Computed values

Q: What does r2SCAN give for a neutral Sn-on-Ag antisite (site 2 of 2) in Ag2SnSb (space group P21/m) (32-atom cell, from the pure elements)?
A: The formation enthalpy is 0.33 eV.

Task: estimate the PBEsol result for L12 NbCo3 (space group Pm-3m).
Answer: volume per atom 11.5 A^3/atom